{"formula": "Y2O2Te (yttrium oxytelluride)", "sg": "#139", "case": "at 10 GPa", "xc": "DFT-PBEsol", "change in volume [%]": -9.152}
{"formula": "GaInTe2", "sg": "#123", "case": "at 1.5 GPa", "xc": "DFT-r2SCAN", "change in volume [%]": -2.946}
{"formula": "IrLiRb2I6", "sg": "#164", "case": "at 2 GPa", "xc": "DFT-HSE06", "change in volume [%]": -14.42}
{"formula": "Ag4Au", "sg": "#87", "case": "at 2.5 GPa", "xc": "DFT-r2SCAN", "change in volume [%]": -2.057}
{"formula": "Mg3BN3 (magnesium boronitride)", "sg": "#176", "case": "at 6 GPa", "xc": "DFT-r2SCAN", "change in volume [%]": -3.753}
{"formula": "SnSi7", "sg": "#121", "case": "at 2 GPa", "xc": "DFT-r2SCAN", "change in volume [%]": -2.153}
{"formula": "LiZn2ScSe4", "sg": "I-42m", "case": "at 1 GPa", "xc": "DFT-r2SCAN", "change in volume [%]": -1.960}
{"formula": "Ti2Ba3S7", "sg": "#139", "case": "at 0.5 GPa", "xc": "DFT-PBEsol", "change in volume [%]": -0.726}